Computed values

Task: estimate the harmonic transition-state theory on r²SCAN+rVV10//rev-vdW-DF2 result for adsorbed CH3CH2OH → adsorbed CH3CH2O + adsorbed H on Ru(0001) bearing 3.1 Me-amd ligands per nm² (1.59 nm² cell, Me-amd: N,N'-dimethylacetamidinate) (remark: the same calculation in rev-vdW-DF2 missed its lab check on clean surfaces' barriers; any barrier to entering the layer is left out).
Answer: log10 of the reaction probability per collision from the gas (300 °C, if the layer doesn't block it) -3.6

Q: What does harmonic transition-state theory on optB88-vdW//rev-vdW-DF2 give for the reaction Ir(MeCp)(chd)* → Ir(MeCp)* + chd* on Ir(211) precovered with 7.7 NH per nm² (1.82 nm² cell, chd: 1,3-cyclohexadiene) (remark: the same calculation in rev-vdW-DF2 missed its lab check on clean surfaces' barriers; the barrier may be far too high, as the path may not begin at the reactant's lowest pose; a lower path may have been missed; DFT didn't follow the whole path; may be too fast, as any rise to the separated fragments isn't counted)?
A: The log10 of the reaction probability per collision from the gas (300 °C, if the layer doesn't block it) is -5.9.

Task: estimate the harmonic transition-state theory on RPBE//rev-vdW-DF2 result for the elementary step Pt(CH3)2(CO)2* → Pt(CH2)(CH3)(CO)2* + H* on the Pt-precovered (17.7 per nm²) Si-terminated PtSi(011) surface, axes b < a < c (1.58 nm² cell) (remark: the surface itself rearranges; only an estimate, as no saddle converged; may be too fast, as any rise to the separated fragments isn't counted).
Answer: log10 of the reaction probability per collision from the gas (300 °C) -4.0

Q: What does harmonic transition-state theory on RPBE//rev-vdW-DF2 give for Al(CH3CH(CH2)CH3)3* → Al(CH3CH(CH2)CH3)2* + CH3CH(CH2)CH3* on the Al-terminated (100) surface of RuAl with 3.7 Cl/nm² preadsorbed (1.61 nm² cell) (remark: may be too fast, as any rise to the separated fragments isn't counted)?
A: The log10 of the reaction probability per collision from the gas (300 °C, if the layer doesn't block it) is -19.3.

Q: What does harmonic transition-state theory on r²SCAN+rVV10//rev-vdW-DF2 give for the reaction TiCpCl3* → TiCl3* + (Cp)* on Si-terminated C54-TiSi2(111) precovered with 7.3 CH3 per nm² (1.36 nm² cell) (remark: the same calculation in rev-vdW-DF2 missed its lab check on clean surfaces' barriers; the surface itself rearranges; counts from the reactant's rearranged layer; the top may be too high, as its layer is in a higher form than the reactant's; may include a further rebuilding of the surface; only an estimate, as no saddle converged; may be too fast, as any rise to the separated fragments isn't counted)?
A: The log10 of the reaction probability per collision from the gas (300 °C, if the layer doesn't block it) is -24.6.

Task: estimate the harmonic transition-state theory on rev-vdW-DF2 result for the reaction Mo(CH2CHCH2)Cp(CO)2* → Mo(CH2CHCH2)(CO)2* + (Cp)* on Mo(110) precovered with 4.6 O per nm² (1.75 nm² cell) (remark: this method missed its lab check on clean surfaces' barriers; the barrier may be too high, as the path starts above the reactants' lowest state; any barrier to entering the layer is left out; DFT didn't follow the whole path; may be too fast, as any rise to the separated fragments isn't counted).
Answer: log10 of the reaction probability per collision from the gas (300 °C, if the layer doesn't block it) 0.0

Task: estimate the harmonic transition-state theory on rev-vdW-DF2 result for the reaction Rh(CH2CHCH2)(CO)2* → Rh(CH2CHCH2)(CO)* + CO* on Si-terminated MnP-type RhSi(011) (axes b < a < c) precovered with 20.2 Rh per nm² (1.58 nm² cell) (remark: this method missed its lab check on clean surfaces' barriers; the surface itself rearranges; may be too fast, as any rise to the separated fragments isn't counted).
Answer: log10 of the reaction probability per collision from the gas (300 °C) 0.0

Q: What does harmonic transition-state theory on RPBE//rev-vdW-DF2 give for the reaction Cu(hfac)(vtms)* → Cu(vtms)* + hfac* on Al-terminated θ-CuAl2(001) precovered with 1.6 hfac per nm² (1.83 nm² cell, hfac: hexafluoroacetylacetonate, vtms: vinyltrimethylsilane, SiC5H12) (remark: the layer rearranges into a higher form than its reference, and a lower one may exist; may be too fast, as any rise to the separated fragments isn't counted)?
A: The log10 of the reaction probability per collision from the gas (300 °C, if the layer doesn't block it) is -19.0.

Q: What does harmonic transition-state theory on rev-vdW-DF2 give for the surface reaction SiH3CH3* → SiH2CH3* + H* on silicon-terminated Mo3Si(110) precovered with 3.7 PF3/nm² (1.35 nm² cell) (remark: this method missed its lab check on clean surfaces' barriers; the saddle has no imaginary mode on a rigid slab; the layer rearranges into a higher form than its reference, and a lower one may exist)?
A: The log10 of the reaction probability per collision from the gas (300 °C, if the layer doesn't block it) is 0.0.

Q: What does harmonic transition-state theory on r²SCAN+rVV10//rev-vdW-DF2 give for SiH4(ads) → SiH3(ads) + H(ads) on MoSi2(112) (tetragonal, Si termination, F precoverage 16.9 nm⁻²) (1.24 nm² cell) (remark: the same calculation in rev-vdW-DF2 missed its lab check on clean surfaces' barriers; the layer has a lower arrangement that the search missed; the surface itself rearranges; the layer rearranges into a higher form than its reference, and a lower one may exist; may include a further rebuilding of the surface)?
A: The log10 of the reaction probability per collision from the gas (300 °C, if the layer doesn't block it) is -14.9.

Q: What does harmonic transition-state theory on r²SCAN+rVV10//rev-vdW-DF2 give for the reaction IrCl(CO)3* → Ir(CO)3* + Cl* on Si-terminated IrSi(011) (axes b < a < c) precovered with 3.8 N(CH3)2 per nm² (1.57 nm² cell) (remark: the same calculation in rev-vdW-DF2 missed its lab check on clean surfaces' barriers; any barrier to entering the layer is left out; may be too fast, as any rise to the separated fragments isn't counted)?
A: The log10 of the reaction probability per collision from the gas (300 °C, if the layer doesn't block it) is 0.0.

Q: What does harmonic transition-state theory on RPBE//rev-vdW-DF2 give for cleavage of Al(CH3)2Cl* into Al(CH3)2* and Cl* on RhAl(110) with Al/Rh termination and 5.9 preadsorbed Cl per nm² (1.01 nm² cell) (remark: only an estimate, as no saddle converged; may be too fast, as any rise to the separated fragments isn't counted)?
A: The log10 of the reaction probability per collision from the gas (300 °C, if the layer doesn't block it) is -18.4.

Task: estimate the harmonic transition-state theory on r²SCAN+rVV10//rev-vdW-DF2 result for the reaction HCOOH* → HCOO* + H* on Rh(211) precovered with 1.7 hfac per nm² (1.78 nm² cell, hfac: hexafluoroacetylacetonate) (remark: the same calculation in rev-vdW-DF2 missed its lab check on clean surfaces' barriers; the layer has a lower arrangement that the search missed; the search may have missed a lower arrangement of the layer; any barrier to entering the layer is left out; the slab's lower magnetic state isn't used).
Answer: log10 of the reaction probability per collision from the gas (300 °C, if the layer doesn't block it) 0.0

Task: estimate the harmonic transition-state theory on rev-vdW-DF2 result for the reaction Co(iPr-dad)2* → Co(CH3CH(CH3)NCHCNCH(CH3)CH3)(iPr-dad)* + H* on Si-terminated CoSi2(111) precovered with 5.4 Cl per nm² (1.49 nm² cell, iPr-dad: 1,4-diisopropyl-1,4-diazabutadiene) (remark: this method missed its lab check on clean surfaces' barriers; the barrier may be too high, as the path starts above the reactants' lowest state; any barrier to entering the layer is left out; may be too fast, as any rise to the separated fragments isn't counted).
Answer: log10 of the reaction probability per collision from the gas (300 °C, if the layer doesn't block it) 0.0

Task: estimate the harmonic transition-state theory on rev-vdW-DF2 result for the surface reaction TiBr4* → TiBr3* + Br* on aluminum-terminated Al3Ti(110) precovered with 7.1 CH3/nm² (1.4 nm² cell) (remark: this method missed its lab check on clean surfaces' barriers; the layer has a lower arrangement that the search missed; the search may have missed a lower arrangement of the layer; the layer is metastable; getting through the layer probably has a higher barrier; may be too fast, as any rise to the separated fragments isn't counted).
Answer: log10 of the reaction probability per collision from the gas (300 °C, if the layer doesn't block it) -12.0

Task: estimate the harmonic transition-state theory on optB88-vdW//rev-vdW-DF2 result for the reaction Al(CH3)2Cl* → Al(CH3)Cl* + CH3* on Al/Ni-terminated NiAl(110) precovered with 3.0 (EtCp) per nm² (1.64 nm² cell) (remark: the same calculation in rev-vdW-DF2 missed its lab check on clean surfaces' barriers; may be too fast, as any rise to the separated fragments isn't counted).
Answer: log10 of the reaction probability per collision from the gas (300 °C, if the layer doesn't block it) -11.3

Q: What does harmonic transition-state theory on optB88-vdW//rev-vdW-DF2 give for the reaction Al(CH3CH(CH2)CH3)3* → Al(CH3CH(CH2)CH3)2* + CH3CH(CH2)CH3* on Al/Sc-terminated Al3Sc(111) precovered with 2.5 CH3CH(CH2)CH3 per nm² (2.03 nm² cell) (remark: the same calculation in rev-vdW-DF2 missed its lab check on clean surfaces' barriers; any barrier to entering the layer is left out; may be too fast, as any rise to the separated fragments isn't counted)?
A: The log10 of the reaction probability per collision from the gas (300 °C, if the layer doesn't block it) is -0.1.

Task: estimate the harmonic transition-state theory on RPBE//rev-vdW-DF2 result for the surface reaction SiHCl3(ads) → SiCl3(ads) + H(ads) on Co/Si-terminated CoSi(100) initially covered with CO at 3.4 per nm² (1.17 nm² cell) (remark: an earlier saddle may be higher; may be too fast, as any rise to the separated fragments isn't counted).
Answer: log10 of the reaction probability per collision from the gas (300 °C, if the layer doesn't block it) -8.1

Task: estimate the harmonic transition-state theory on RPBE//rev-vdW-DF2 result for the reaction Ni(tmeda)Cl2* → Ni(tmeda)Cl* + Cl* on Ni/Si-terminated NiSi(111) precovered with 2.6 H per nm² (1.54 nm² cell, tmeda: tetramethylethylenediamine) (remark: any barrier to entering the layer is left out; may be too fast, as any rise to the separated fragments isn't counted; may be bound too weakly, as this method favours another spin).
Answer: log10 of the reaction probability per collision from the gas (300 °C, if the layer doesn't block it) -5.8

Q: What does harmonic transition-state theory on RPBE//rev-vdW-DF2 give for the reaction SiH3Cl* → SiH2Cl* + H* on Si-terminated NiSi2(111) precovered with 7.8 CO per nm² (1.15 nm² cell) (remark: the layer has a lower arrangement that the search missed; the surface itself rearranges; counts from the reactant's rearranged layer; the layer is metastable)?
A: The log10 of the reaction probability per collision from the gas (300 °C, if the layer doesn't block it) is -17.1.